Calculated properties

Formula, Case, Method, Remark, E(-1/-2) − EV in terms of the 4H-SiC valence band edge [eV]
"interstitial C near the interface of SiO2 with the polar 4H-SiC faces, (0001) and (000-1)", "0.7 Å into the 4H-SiC from interface 2, the C face, (000-1), of 4H-SiC against SiO2, bonded to 1 C + 3 Si at charge +2, bonded to 1 C + 1 H + 2 Si at charge -2", HISS, one site in one model; one charge is only metastable; the defect moves or rebonds away from this site; its depth differs with its charge; the same calculation in HSE06 missed its lab check, 4.22